Simulation summary

At the HSE06-D3(BJ)//r2SCAN+rVV10 level, the ligand transfer F* + SiHCl(CH3)2 → Cl* + SiHF(CH3)2, which hands Cl to a top Al atom (originally bonded to 2 O and 2 F) on fluorinated α-Al2O3(0001), with 10.2 F per nm² (1.37 nm² cell) (remark: not checked against measurements; the starting site has a lower form) shows an energy of the most strongly bound state found (relative to the separated reactants) of -1.29 eV and a reaction energy (from the most strongly bound state found to the separated products) of 1.07 eV.
At the HSE06-D3(BJ)//r2SCAN+rVV10 level, the ligand transfer F* + Al(CH3)3 → CH3* + AlF(CH3)2, which hands CH3 to a top Zr atom (originally bonded to 6 F) on β-ZrF4(-111) slab (simulation cell with a 1.80 nm² cross-section parallel to the surface) (remark: not checked against measurements) shows an energy of the most strongly bound state found (relative to the separated reactants) of -1.55 eV and a reaction energy (from the most strongly bound state found to the separated products) of 1.88 eV.
At the HSE06-D3(BJ)//r2SCAN+rVV10 level, the ligand transfer F* + SOCl2 → Cl* + SOFCl, which hands Cl to a top Zn atom (originally bonded to 5 F) on ZnF2(110) (1.65 nm² cell) (remark: not checked against measurements) shows an energy of the most strongly bound state found (relative to the separated reactants) of -1.30 eV and a reaction energy (from the most strongly bound state found to the separated products) of 0.91 eV.
According to rev-vdW-DF2//r2SCAN+rVV10, the ligand transfer F* + BCl3 → Cl* + BFCl2, which hands Cl to a top La atom (originally bonded to 9 F; already with 1 Cl in place of as many F) on (0001) surface of LaF3 (simulation cell with a 1.33 nm² cross-section parallel to the surface) (remark: not checked against measurements) has an energy of the most strongly bound state found (relative to the separated reactants) of -1.65 eV.
According to RPBE//r2SCAN+rVV10, the ligand transfer F* + AlCl(CH3)2 → Cl* + AlF(CH3)2, which hands Cl to a top Zr atom (originally bonded to 5 F and 3 O; already with 1 Cl in place of as many F) on fluorinated (-111)-oriented slab of monoclinic ZrO2 with 18.0 × 10¹⁴ fluorine atoms per cm² (simulation cell with a 1.33 nm² cross-section parallel to the surface) (remark: not checked against measurements; the starting surface has a lower form; the surface is metastable, as it has a lower form) has an energy of the most strongly bound state found (relative to the separated reactants) of -0.32 eV.
At the HSE06-D3(BJ)//r2SCAN+rVV10 level, the ligand transfer F* + BBr3 → Br* + BFBr2, which hands Br to a top Hf atom (originally bonded to 6 F) on (100) surface of HfF4 (simulation cell with a 1.52 nm² cross-section parallel to the surface) (remark: not checked against measurements) shows an energy of the most strongly bound state found (relative to the separated reactants) of -1.14 eV and a reaction energy (from the most strongly bound state found to the separated products) of 0.66 eV.